Calculated properties

Q: What does r2SCAN+rVV10 with HSE06 band edges give for Fm-3m KCl(100) on F-43m YNiSb(100)?
A: The valence band offset (KCl relative to YNiSb) is -5.71 eV and the conduction band offset (KCl relative to YNiSb) is 0.485 eV.

Task: estimate the r2SCAN+rVV10 with HSE06 band edges result for a BaGeO3(001)/Ba2ZrO4(001) stack.
Answer: valence band offset (BaGeO3 relative to Ba2ZrO4) -1.58 eV and conduction band offset (BaGeO3 relative to Ba2ZrO4) -0.690 eV

Q: What does r2SCAN+rVV10 with HSE06 band edges give for a Ca2AsI(10-14)/Si(100) stack, fit 2?
A: The valence band offset (Ca2AsI relative to Si) is -0.353 eV and the conduction band offset (Ca2AsI relative to Si) is 0.635 eV.

Task: estimate the r2SCAN+rVV10 with HSE06 band edges result for a ZnSe2(100)/Cu2CdSnTe4(001) stack.
Answer: valence band offset (ZnSe2 relative to Cu2CdSnTe4) -0.405 eV and conduction band offset (ZnSe2 relative to Cu2CdSnTe4) 0.735 eV